Calculated properties

Calculations on a N_S center (site 4 of 5) in ordered WS₁.₂₅Se₀.₇₅ (P3m1) (1 out of 15) with MS2 (remark: doubtful) yield a total spin moment m_s of the cell of 0.248 Bohr magnetons and a maximum local spin moment of 0.057 Bohr magnetons. With PBEsol, we obtain for an O_H center (site 3 of 3) in SrBaLi₂H₆ (P4/mmm) (8.33% O-doped) (remark: doubtful) a total spin moment m_s of the cell of 0.466 Bohr magnetons and a maximum local spin moment of 0.129 Bohr magnetons. Calculations on C substituting for N (4-fold site) in LiGe2N3 (Cmc21) (1 in 18) with r²SCAN yield a total spin moment m_s of the cell of 1 Bohr magnetons and a maximum local spin moment of 0.430 Bohr magnetons. With PBE, we obtain for La substituting for Sr in Sr (Fm-3m) (6.25% La) (remark: doubtful) a total spin moment m_s of the cell of 1 Bohr magnetons.